{"formula": "O vacancy holding one H in amorphous Ga-Zn oxide (Ga:Zn = 1:2)", "case": "local environment 1 Ga + 2 Zn, mean of 4 sites, E_F at the CB minimum, energy references ½O2 and ½H2", "xc": "HSE06", "remark": "a learned potential made the glass; not checked against measurements", "formation energy at charge +1 [eV]": 3.70}
{"formula": "pre-reaction complex of the gas-phase reaction HfI4 + Si(OH)(OSiH3)3 → Hf(OH)I3 + SiI(OSiH3)3", "case": "singlet; second reactant: a molecular model of a lone silanol; surface modeled: silica", "xc": "ωB97M-V//ωB97X-D3(BJ)", "remark": "not checked against measurements", "relative enthalpy at 298 K (vs. separated reactants) [kJ/mol]": -89.6}
{"formula": "the gas-phase ion-pair formation e⁻ + CuBr → Cu⁺ + Br⁻ + e⁻", "xc": "PBE0-D3(BJ)//ωB97X-D3(BJ)", "remark": "not checked against measurements", "thermochemical threshold at 0 K [eV]": 7.93}
{"formula": "gaseous ScCl2(OiPr)", "case": "name: dichloro(isopropoxo)scandium", "xc": "ωB97M-V//ωB97X-D3(BJ)", "remark": "not checked against measurements", "vertical ionization energy [eV]": 10.53, "adiabatic ionization energy [eV]": 9.70, "vertical electron affinity (VEA) [eV]": 0.94, "adiabatic electron affinity E_ea [eV]": 1.24, "vertical detachment energy of the anion [eV]": 1.48}
{"formula": "reactant complex of the gas-phase oxygen transfer Ni(CO)3 + N2O → NiO(CO)3 + N2", "case": "total electron spin 0", "xc": "PW6B95-D3(BJ)//ωB97X-D3(BJ)", "remark": "not checked against measurements", "relative enthalpy at 298 K (vs. separated reactants) [kJ/mol]": -11.7}
{"formula": "bare (0001) face of ruthenium", "case": "reaction [C5H6O2]H* + RuCp2 → [C5H6O2]Ru(C5H5)* + CpH (RuCp2 = bis(cyclopentadienyl)ruthenium) at a full inhibitor layer of acetylacetone (enol) (bound by Hacac → C5H7O2* + ½ H2; 2.5 per nm²), less one molecule per cell,, 1.57 nm² periodic slab model", "xc": "rev-vdW-DF2//r2SCAN+rVV10", "remark": "not checked against measurements", "reaction energy between isolated reactants and isolated products [eV]": -0.01}
{"formula": "hydroxylated monoclinic HfO2(-111), with 2.3 terminal OH and 2.3 bridging OH per nm²", "case": "band of the O-H stretch of hydrogen-bonded OH bonded to two Hf (the higher in wavenumber of 2 such; one mode per cell) at the reacting site after the step O-H* + MoO2Cl2 → O-MoO2Cl* + HCl, 1.3 nm² cell", "xc": "rev-vdW-DF2", "remark": "such values missed their lab check in r2SCAN+rVV10; the product may have lower forms", "ω_harm [cm⁻¹]": 3524}
{"formula": "H/Si(100)-(2×1) (1 ML, one H per dimer atom)", "case": "O atom (in C8H11O2Si; bonded to C and Si; one of 2 alike) of the adsorbed product of the step Si-H* + SiPh(OMe)3 → Si-SiPh(OMe)2* + MeOH, surface coverage 0.85 nm⁻²", "xc": "HSE06 ΔSCF on r2SCAN+rVV10 geometries", "remark": "its lab check passed, but had no case like this; the product may have lower forms", "O 1s XPS binding energy referred to the vacuum level of the surface before adsorption and calibrated to a single measured peak [eV]": 536.73}
{"formula": "amorphous In-Ga-Zn oxide (In:Ga:Zn = 1:1:2)", "case": "In atom (bonded to 5 O; 3.47 Å from the defect) at an O vacancy holding one H (charge +1; as H on metal; the missing O was bonded to 1 In and 2 Zn; nearest metals Zn at 1.8 Å, Zn at 1.9 Å, In at 2.8 Å, Zn at 2.8 Å and Zn at 3.3 Å)", "xc": "r2SCAN", "remark": "such values missed their lab check, which had only other elements; a learned potential made the glass", "indium-115 quadrupolar coupling C_Q [MHz]": 306, "electric-field-gradient (EFG) asymmetry η": 0.82}
{"formula": "conversion of Ir(acac)(CO)2 to Ir(SiH2Cl)(acac)Cl(CO)2 by vapor-phase oxidative addition of SiH2Cl2", "case": "acac: acetylacetonate", "xc": "PBE0-D3(BJ)//ωB97X-D3(BJ)", "remark": "the same calculation in ωB97M-V missed its lab check on activation energies; part of the path wasn't followed, so the barrier may be higher", "enthalpy of activation at 298 K (singlet pathway, from separated reactants) [kJ/mol]": 73.4}
{"formula": "anatase TiO2 with 1 Y for Ti and 1 Ta for Ti in 8 formula units", "case": "lowest arrangement found, stress-free, space group P1", "xc": "r2SCAN+rVV10", "remark": "not checked against measurements", "shortest lattice parameter [Å]": 3.785, "median of the lattice constants a, b and c [Å]": 3.846, "longest unit-cell edge [Å]": 10.096, "volume per formula unit [Å^3]": 36.74, "maximum ionic displacement relative to the ideal sites [Å]": 0.55}
{"formula": "dehydrated surface of amorphous SiO2 bearing strained, exposed Si centers and 1.4 free OH groups per square nanometer", "case": "reaction SiCl4 → SiCl3* + Cl*, 10 Pa gas pressure, 1.45 nm² cell", "xc": "transition-state theory on optB88-vdW//r2SCAN+rVV10", "remark": "r2SCAN+rVV10 missed its lab check on sticking probabilities; one patch of a glass that a learned potential made; the slab has a lower form; with estimated vibrations", "log10 k_fwd (k_fwd in s⁻¹, adsorbed reactant) at 250 °C": 1.4}